Relaxed structures from a DFT study of interstitial Ta at the perfect screw dislocation in Si (Fd-3m)

They can include metastable forms and reference structures, such as a clean host or a free molecule. Learned potentials proposed many of the starting structures, and made any amorphous part.

The defect in the dipole's cell (Si576Ta, charge +1), relaxed in r2SCAN:
577
Lattice="20.3435 -18.8596 1.9249 19.8426 18.8596 -1.9245 0 0 15.3992" pbc="T T T"
Si 28.858 9.878 -0.891
Si 13.276 8.985 -0.73
Si 26.637 9.089 -0.713
Si 13.277 6.624 -0.645
Si 15.492 9.8 -0.6
Si 15.486 12.169 -0.603
Si 24.405 13.017 -0.571
Si 17.761 5.874 -0.467
Si 24.416 5.925 -0.504
Si 19.968 9.039 -0.5
Si 22.188 9.846 -0.529
Si 22.183 12.205 -0.489
Si 17.713 12.94 -0.478
Si 19.977 6.682 -0.445
Si 17.691 15.294 -0.363
Si 22.194 2.755 -0.26
Si 17.793 3.521 -0.315
Si 24.385 3.568 -0.332
Si 19.907 16.103 -0.32
Si 19.854 18.453 -0.073
Si 15.746 0.365 -0.023
Si 22.274 0.403 -0.021
Si 32.492 0.4 0.006
Si 39.054 0.389 -0.017
Si 13.579 -0.45 0.053
Si 26.709 -0.379 0.079
Si 5.598 0.441 0.076
Si 28.86 0.517 0.244
Si 34.526 3.508 0.348
Si 24.641 -3.518 0.404
Si 13.507 -2.808 0.366
Si 32.287 2.732 0.401
Si 5.492 2.784 0.351
Si 26.864 -2.712 0.549
Si 7.723 3.505 0.603
Si 11.302 -6.01 0.735
Si 11.32 -3.692 0.653
Si 7.711 5.879 0.698
Si 29.149 -6.676 0.826
Si 29.986 6.723 0.933
Si 9.925 6.648 1.041
Si 9.924 9.01 0.956
Si 30.009 9.074 0.966
Si 9.039 -6.637 1.08
Si 31.362 -5.889 1.131
Si 31.358 -3.515 1.196
Si 27.742 6.023 1.197
Si 12.158 9.76 1.16
Si 12.209 2.68 1.349
Si 27.716 3.704 1.27
Si 14.406 5.851 1.33
Si 25.53 9.867 1.255
Si 25.536 12.23 1.308
Si 14.385 12.895 1.33
Si 6.76 -2.661 1.383
Si 16.628 6.653 1.424
Si 23.312 6.711 1.43
Si 16.616 9.013 1.351
Si 23.308 9.069 1.385
Si 18.84 9.808 1.42
Si 18.829 12.164 1.449
Si 4.539 -3.481 1.497
Si 33.579 -2.755 1.461
Si 14.429 3.491 1.491
Si 21.095 5.903 1.494
Si 21.048 12.968 1.456
Si 10.293 -0.544 1.609
Si 25.547 2.794 1.571
Si 21.106 3.547 1.65
Si 21.018 15.322 1.587
Si 18.903 2.733 1.656
Si 23.356 -0.386 1.947
Si 33.568 -0.417 1.879
Si 2.2 0.415 1.891
Si 12.415 0.357 1.889
Si 18.991 0.384 1.927
Si 25.524 0.437 1.895
Si 35.768 0.374 1.912
Si 16.786 -0.432 1.967
Si 6.672 -0.338 2.027
Si 19.167 -16.122 2.17
Si 21.376 -15.306 2.194
Si 21.278 -3.543 2.216
Si 16.832 -2.785 2.195
Si 35.652 2.716 2.232
Si 21.348 -12.953 2.331
Si 19.088 -6.699 2.343
Si 14.62 -3.587 2.298
Si 23.49 -2.73 2.263
Si 4.37 3.571 2.277
Si 16.89 -12.207 2.378
Si 23.566 -12.152 2.405
Si 16.877 -9.852 2.43
Si 23.563 -9.795 2.438
Si 19.099 -9.054 2.384
Si 14.632 -5.942 2.429
Si 21.307 -5.896 2.351
Si 14.667 -13 2.478
Si 25.788 -6.638 2.509
Si 10.155 -2.765 2.522
Si 31.148 3.528 2.518
Si 12.409 -9.08 2.644
Si 25.783 -8.992 2.572
Si 12.416 -6.733 2.644
Si 28.041 -3.508 2.573
Si 28.024 -5.874 2.687
Si 8.813 2.865 2.653
Si 28.83 0.57 2.776
Si 31.155 5.879 2.752
Si 8.709 0.561 2.933
Si 28.888 9.846 2.948
Si 11.056 5.844 3.035
Si 32.507 -6.75 3.054
Si 7.924 -5.841 3.067
Si 30.261 -2.79 3.142
Si 28.917 2.878 3.072
Si 13.273 8.992 3.137
Si 7.942 -3.477 3.171
Si 11.061 3.479 3.181
Si 13.28 6.632 3.217
Si 26.645 6.75 3.172
Si 26.652 9.1 3.158
Si 34.734 -3.619 3.338
Si 15.502 9.767 3.267
Si 22.184 9.839 3.322
Si 15.499 12.116 3.275
Si 24.399 13.006 3.27
Si 17.752 5.875 3.382
Si 24.434 5.937 3.353
Si 19.973 6.677 3.407
Si 19.962 9.034 3.35
Si 22.178 12.197 3.36
Si 17.712 12.933 3.384
Si 36.935 -2.791 3.509
Si 3.386 -2.717 3.476
Si 15.566 2.702 3.481
Si 17.78 3.517 3.541
Si 24.453 3.582 3.497
Si 17.689 15.288 3.508
Si 19.899 16.102 3.548
Si 22.247 2.766 3.588
Si 3.23 -0.379 3.817
Si 36.936 -0.439 3.765
Si 26.81 -0.332 3.75
Si 15.621 0.359 3.845
Si 39.124 0.381 3.822
Si 19.825 18.449 3.836
Si 13.392 -0.456 3.94
Si 20.121 -0.402 3.879
Si 5.399 0.432 3.899
Si 22.315 0.417 3.861
Si 32.541 0.355 3.859
Si 30.428 -0.575 4.026
Si 22.507 -16.096 4.087
Si 18.032 -15.335 4.118
Si 17.956 -3.567 4.134
Si 20.169 -2.754 4.114
Si 24.641 -3.492 4.242
Si 13.494 -2.801 4.217
Si 5.47 2.79 4.207
Si 34.539 3.495 4.228
Si 18.013 -12.982 4.279
Si 24.686 -12.936 4.332
Si 20.232 -12.177 4.267
Si 20.221 -9.821 4.31
Si 22.444 -9.019 4.349
Si 15.758 -6.721 4.341
Si 22.438 -6.661 4.299
Si 17.976 -5.922 4.263
Si 32.32 2.685 4.344
Si 15.761 -9.077 4.374
Si 24.661 -5.855 4.39
Si 26.86 -2.67 4.351
Si 13.543 -12.226 4.453
Si 26.908 -12.158 4.501
Si 13.541 -9.876 4.519
Si 26.907 -9.805 4.512
Si 11.26 -3.52 4.468
Si 7.655 3.679 4.492
Si 11.266 -5.894 4.57
Si 7.664 5.996 4.565
Si 29.142 -6.701 4.67
Si 29.135 -9.056 4.751
Si 30.034 6.653 4.761
Si 9.921 9.013 4.807
Si 30.028 9.02 4.806
Si 9.048 -6.652 4.929
Si 9.917 6.657 4.887
Si 31.394 -6.038 4.966
Si 31.413 -3.722 5.008
Si 27.8 5.93 5.037
Si 12.151 9.763 5.039
Si 27.816 3.573 5.098
Si 25.523 9.887 5.103
Si 6.767 -2.691 5.21
Si 12.213 2.647 5.228
Si 14.405 5.834 5.185
Si 16.62 9 5.219
Si 23.309 9.068 5.236
Si 25.524 12.238 5.161
Si 14.381 12.866 5.194
Si 4.543 -3.498 5.335
Si 33.622 -2.891 5.262
Si 14.43 3.471 5.348
Si 21.099 5.904 5.344
Si 16.627 6.642 5.285
Si 23.317 6.709 5.283
Si 18.842 9.804 5.273
Si 18.837 12.16 5.303
Si 21.056 12.97 5.307
Si 25.607 2.792 5.412
Si 21.034 15.326 5.438
Si 8.69 0.53 5.454
Si 18.922 2.739 5.501
Si 21.138 3.549 5.494
Si 33.749 -0.567 5.592
Si 6.568 -0.369 5.737
Si 35.871 0.335 5.735
Si 25.734 0.448 5.706
Si 16.806 -0.43 5.775
Si 23.503 -0.369 5.79
Si 2.188 0.408 5.809
Si 19.006 0.388 5.76
Si 12.305 0.324 5.883
Si 19.189 -16.128 5.991
Si 21.392 -15.314 6.029
Si 16.833 -2.781 6.036
Si 35.746 2.685 6.041
Si 14.621 -3.59 6.143
Si 21.299 -3.529 6.07
Si 23.518 -2.715 6.117
Si 4.35 3.566 6.136
Si 21.354 -12.96 6.179
Si 16.89 -12.208 6.231
Si 19.103 -9.048 6.237
Si 19.096 -6.692 6.196
Si 21.317 -5.886 6.202
Si 14.671 -13.01 6.333
Si 23.572 -12.159 6.255
Si 16.882 -9.851 6.284
Si 23.562 -9.804 6.287
Si 25.78 -6.666 6.348
Si 14.635 -5.944 6.271
Si 25.788 -9.027 6.414
Si 12.411 -6.724 6.446
Si 27.999 -3.521 6.375
Si 8.822 2.753 6.36
Si 31.181 3.463 6.446
Si 12.411 -9.081 6.465
Si 28.003 -5.887 6.523
Si 10.163 -2.881 6.514
Si 30.424 -0.605 6.482
Si 31.172 5.833 6.627
Si 30.242 -2.896 6.833
Si 10.269 -0.576 6.785
Si 28.899 9.804 6.788
Si 7.916 -5.86 6.919
Si 11.039 5.844 6.879
Si 32.494 -6.747 6.953
Si 7.915 -3.494 7.045
Si 28.946 2.849 7.016
Si 11.029 3.477 7.004
Si 26.654 6.749 6.97
Si 13.276 8.968 6.989
Si 26.654 9.093 6.981
Si 13.274 6.612 7.065
Si 15.497 9.771 7.129
Si 15.495 12.128 7.145
Si 24.405 13.014 7.131
Si 34.712 -3.659 7.202
Si 17.76 5.878 7.238
Si 24.452 5.923 7.198
Si 19.968 9.039 7.203
Si 22.189 9.846 7.172
Si 22.183 12.204 7.213
Si 17.715 12.927 7.235
Si 3.409 -2.72 7.321
Si 15.582 2.706 7.334
Si 24.501 3.564 7.35
Si 19.979 6.683 7.256
Si 36.904 -2.806 7.376
Si 32.507 0.08 7.444
Si 22.279 2.763 7.437
Si 17.791 3.523 7.386
Si 17.693 15.28 7.355
Si 19.904 16.099 7.393
Si 19.841 18.45 7.648
Si 36.82 -0.464 7.694
Si 3.37 -0.377 7.679
Si 20.14 -0.398 7.72
Si 15.743 0.365 7.679
Si 22.371 0.412 7.695
Si 39.023 0.363 7.714
Si 28.884 0.611 7.712
Si 13.577 -0.452 7.754
Si 26.763 -0.362 7.75
Si 5.594 0.443 7.782
Si 32.579 2.387 7.941
Si 22.48 -16.099 7.955
Si 18.089 -15.342 7.95
Si 17.953 -3.561 7.98
Si 20.168 -2.752 7.96
Si 34.651 3.451 8.025
Si 18.016 -12.99 8.127
Si 20.232 -12.181 8.114
Si 22.44 -6.664 8.149
Si 17.971 -5.918 8.112
Si 24.656 -3.505 8.094
Si 13.507 -2.811 8.067
Si 5.485 2.786 8.054
Si 24.681 -12.94 8.193
Si 20.224 -9.825 8.159
Si 15.758 -9.079 8.226
Si 22.445 -9.022 8.198
Si 15.751 -6.722 8.193
Si 24.664 -5.866 8.235
Si 26.884 -2.701 8.223
Si 13.54 -12.222 8.303
Si 7.717 3.506 8.305
Si 26.896 -12.143 8.401
Si 13.531 -9.859 8.367
Si 26.896 -9.796 8.389
Si 11.308 -6.019 8.433
Si 11.32 -3.699 8.353
Si 7.708 5.88 8.399
Si 29.122 -6.701 8.512
Si 29.13 -9.058 8.602
Si 30.03 6.626 8.637
Si 9.922 6.65 8.743
Si 9.919 9.014 8.656
Si 30.036 9.006 8.671
Si 9.059 -6.689 8.769
Si 31.332 -5.934 8.823
Si 31.312 -3.573 8.862
Si 27.817 3.744 8.949
Si 27.757 6.046 8.891
Si 12.15 9.768 8.867
Si 12.206 2.679 9.049
Si 14.407 5.847 9.037
Si 25.539 9.857 8.952
Si 25.541 12.221 9.006
Si 33.566 -2.899 9.095
Si 6.76 -2.658 9.081
Si 16.628 6.65 9.135
Si 23.322 6.706 9.122
Si 16.619 9.008 9.075
Si 23.314 9.065 9.08
Si 18.841 9.806 9.125
Si 14.365 12.916 9.053
Si 4.541 -3.483 9.198
Si 14.426 3.489 9.191
Si 21.103 5.901 9.188
Si 18.833 12.161 9.157
Si 21.051 12.967 9.158
Si 10.29 -0.546 9.306
Si 18.918 2.732 9.342
Si 25.647 2.797 9.296
Si 21.128 3.544 9.326
Si 21.024 15.321 9.29
Si 33.285 -0.637 9.597
Si 35.55 0.258 9.612
Si 2.19 0.413 9.602
Si 12.41 0.356 9.587
Si 19.004 0.383 9.617
Si 16.794 -0.433 9.661
Si 23.477 -0.374 9.686
Si 6.678 -0.335 9.727
Si 25.699 0.437 9.651
Si 19.148 -16.144 9.872
Si 21.36 -15.319 9.899
Si 21.291 -3.538 9.914
Si 16.836 -2.786 9.892
Si 35.638 2.613 9.949
Si 21.337 -12.963 10.035
Si 19.09 -6.703 10.042
Si 14.622 -3.59 9.997
Si 23.511 -2.733 9.965
Si 29.588 0.97 9.967
Si 4.363 3.575 9.98
Si 16.876 -12.233 10.083
Si 23.558 -12.157 10.107
Si 16.873 -9.87 10.133
Si 23.559 -9.799 10.139
Si 19.095 -9.063 10.085
Si 14.633 -5.946 10.129
Si 21.311 -5.898 10.05
Si 31.737 1.912 10.09
Si 14.652 -13.047 10.172
Si 25.783 -6.635 10.206
Si 10.155 -2.768 10.217
Si 12.417 -9.093 10.343
Si 25.782 -8.992 10.27
Si 12.417 -6.742 10.345
Si 28.011 -3.497 10.266
Si 28.025 -5.869 10.379
Si 8.815 2.868 10.352
Si 8.713 0.563 10.631
Si 31.143 5.998 10.611
Si 28.88 9.851 10.622
Si 7.929 -5.854 10.745
Si 11.058 5.85 10.735
Si 32.492 -6.737 10.759
Si 30.235 -2.647 10.774
Si 13.27 9.004 10.84
Si 7.944 -3.488 10.857
Si 28.76 2.953 10.926
Si 11.063 3.484 10.88
Si 13.28 6.64 10.918
Si 26.647 6.727 10.881
Si 26.653 9.086 10.861
Si 19.967 9.032 11.048
Si 15.494 9.792 10.98
Si 22.188 9.838 11.016
Si 15.484 12.154 10.992
Si 24.405 13.004 10.966
Si 34.69 -3.585 11.053
Si 17.755 5.868 11.082
Si 24.43 5.928 11.05
Si 19.974 6.675 11.1
Si 22.184 12.195 11.057
Si 17.709 12.942 11.084
Si 36.909 -2.795 11.213
Si 3.391 -2.717 11.177
Si 15.567 2.698 11.173
Si 17.783 3.512 11.227
Si 24.445 3.57 11.18
Si 17.684 15.297 11.204
Si 19.899 16.105 11.245
Si 22.239 2.759 11.271
Si 30.871 3.817 11.403
Si 3.241 -0.377 11.514
Si 36.839 -0.444 11.451
Si 15.616 0.356 11.534
Si 39.057 0.371 11.521
Si 19.825 18.454 11.511
Si 13.389 -0.458 11.634
Si 20.125 -0.409 11.565
Si 5.407 0.439 11.596
Si 22.323 0.409 11.55
Si 26.769 -0.498 11.651
Si 29.133 -0.521 11.687
Ta 31.573 -0.218 11.656
Si 22.498 -16.098 11.793
Si 18.01 -15.389 11.838
Si 17.955 -3.572 11.831
Si 20.168 -2.761 11.81
Si 13.492 -2.801 11.913
Si 5.476 2.797 11.905
Si 34.491 3.389 11.938
Si 17.98 -13.028 11.985
Si 24.687 -12.932 12.032
Si 20.204 -12.208 11.97
Si 20.201 -9.851 12.012
Si 15.756 -6.727 12.041
Si 22.412 -6.697 12.001
Si 17.974 -5.928 11.961
Si 24.578 -3.571 11.955
Si 15.758 -9.085 12.076
Si 22.423 -9.05 12.051
Si 24.633 -5.913 12.098
Si 26.79 -2.818 12.105
Si 13.55 -12.243 12.169
Si 26.91 -12.149 12.201
Si 13.541 -9.884 12.224
Si 26.911 -9.792 12.212
Si 11.259 -3.52 12.165
Si 7.661 3.688 12.19
Si 11.263 -5.894 12.265
Si 32.456 2.121 12.331
Si 7.672 6.007 12.263
Si 29.14 -9.033 12.45
Si 29.143 -6.67 12.369
Si 29.949 6.805 12.518
Si 9.929 9.036 12.504
Si 29.977 9.132 12.535
Si 9.043 -6.649 12.611
Si 31.379 -5.943 12.638
Si 9.924 6.675 12.584
Si 31.354 -3.592 12.679
Si 12.151 9.814 12.725
Si 27.765 5.882 12.766
Si 25.521 9.884 12.801
Si 6.771 -2.69 12.899
Si 33.517 -2.649 12.88
Si 12.218 2.649 12.925
Si 27.62 3.481 12.922
Si 14.407 5.834 12.881
Si 16.622 9.001 12.912
Si 23.306 9.069 12.931
Si 25.525 12.236 12.86
Si 14.347 13.009 12.867
Si 4.55 -3.499 13.032
Si 14.436 3.471 13.043
Si 21.091 5.904 13.038
Si 16.629 6.641 12.98
Si 23.306 6.711 12.975
Si 18.845 9.805 12.969
Si 18.839 12.163 12.997
Si 21.06 12.97 13.002
Si 21.039 15.326 13.13
Si 8.696 0.534 13.151
Si 18.907 2.733 13.188
Si 25.447 2.74 13.156
Si 21.116 3.548 13.176
Si 6.575 -0.367 13.429
Si 33.519 -0.19 13.37
Si 18.986 0.382 13.438
Si 35.783 0.369 13.423
Si 16.792 -0.434 13.462
Si 23.427 -0.409 13.507
Si 2.191 0.412 13.495
Si 25.64 0.398 13.494
Si 12.308 0.325 13.58
Si 19.174 -16.139 13.713
Si 21.381 -15.321 13.739
Si 16.829 -2.785 13.731
Si 14.617 -3.59 13.84
Si 21.269 -3.554 13.775
Si 23.483 -2.751 13.83
Si 35.711 2.71 13.794
Si 4.36 3.571 13.835
Si 21.35 -12.966 13.879
Si 16.847 -12.264 13.938
Si 19.08 -9.078 13.938
Si 19.077 -6.717 13.897
Si 21.297 -5.911 13.905
Si 23.57 -12.161 13.955
Si 16.854 -9.891 13.985
Si 23.563 -9.805 13.989
Si 14.632 -5.943 13.968
Si 30.947 3.618 14.04
Si 14.608 -13.082 14.054
Si 25.793 -9.023 14.119
Si 12.407 -6.718 14.145
Si 25.79 -6.661 14.06
Si 28.025 -3.506 14.123
Si 8.828 2.757 14.056
Si 12.397 -9.074 14.166
Si 28.022 -5.873 14.241
Si 10.164 -2.878 14.212
Si 30.581 -0.475 14.326
Si 31.099 5.966 14.341
Si 10.272 -0.573 14.485
Si 32.485 -6.677 14.629
Si 7.911 -5.85 14.607
Si 30.276 -2.789 14.573
Si 11.043 5.85 14.574
Si 7.913 -3.487 14.737
Si 11.035 3.482 14.7
Si 26.625 6.735 14.686
Si 28.831 2.759 14.795
Si 34.652 -3.455 14.872
Si 3.413 -2.719 15.015
Si 15.583 2.706 15.033
Si 36.9 -2.762 15.058
Si 36.857 -0.419 15.34
Si 3.373 -0.376 15.367
Si 20.073 -0.412 15.407
Si 22.492 -16.095 15.653
Si 18.068 -15.333 15.67
Si 17.936 -3.57 15.681
Si 20.146 -2.763 15.662
Si 18.016 -12.985 15.828
Si 20.233 -12.18 15.811
Si 22.433 -6.672 15.85
Si 17.961 -5.927 15.811
Si 24.689 -12.934 15.891
Si 20.22 -9.828 15.858
Si 15.747 -9.083 15.922
Si 22.441 -9.026 15.897
Si 15.742 -6.725 15.89
Si 24.657 -5.875 15.941
Si 13.511 -12.218 16.014
Si 26.905 -12.134 16.1
Si 13.517 -9.854 16.064
Si 26.909 -9.785 16.091
Si 29.145 -9.039 16.305
